Computed values

| compound | space group | functional | volume [Å3/atom] |
|---|---|---|---|
| orthorhombic B5N2P2As | Imm2 | LDA | 9.2 |